Calculated properties

1. bare Rh(111), surface Rh atom (bonded to 9 Rh, and to Cl of the adsorbate; level with the adsorbate-free surface's top heavy atom; one of 3 alike) beside reacted SiMe3Cl (split into C2H6Si (on Rh), CH3 (on Rh) and Cl (on Rh)), coverage 1.01 per nm²: RPBE ΔSCF on r2SCAN+rVV10 geometries (remark: its lab check passed, but had no case like this; other products may be lower) binding energy Eb of the rhodium 3d5/2 level with respect to the Fermi energy after calibration to one experimental line 306.85 eV, Rh 3d5/2 binding energy shift relative to the substrate peak -0.37 eV